{"formula": "Pt3Si", "sg": "Pm-3m", "xc": "OFR2", "density of states within about 0.2 eV of the Fermi level [states/eV per atom]": 0.365, "mean Fermi velocity [10⁵ m/s]": 3.286}
{"formula": "tetragonal AgInSn", "sg": "P42/mmc", "xc": "PET-MAD-S 1.6 (machine-learned potential)", "remark": "without LO-TO splitting", "highest zone-center phonon frequency [cm-1]": 145}
{"formula": "rhombohedral S3SeTeZn5", "sg": "R3m", "case": "(10-10) biaxial strain, ε = -1.5%", "xc": "HSE12s", "volume [Å³/atom]": 21.9}
{"formula": "cubic CdNiPbRu", "sg": "F-43m", "xc": "HSE06", "lowest optical phonon at the zone centre (negative if imaginary) [cm⁻¹]": 118.8}